Within r2SCAN+rVV10, Cd5SeS4 (I-4) is found to have a calculated band-gap energy of 1.40 eV.

Within the bands' velocities (r2SCAN, with PBEsol's spin-orbit correction), HfZrC2 (P4/mmm) is found to have a plasma energy ħω_p calculated with r2SCAN, including any SOC shift of 3.17 eV.

Within PBEsol, on the structure from r2SCAN+U, Sr₂Cu(OH)₆ (P2₁/c) is found to have an electronic part of the relative permittivity from the PBEsol functional of 3.51.

Ba$_{2}$VO$_{4}$ (No. 14) was studied in HSE, where its calculated smallest direct band-gap energy E$_{g}$,dir equals 2.61 eV.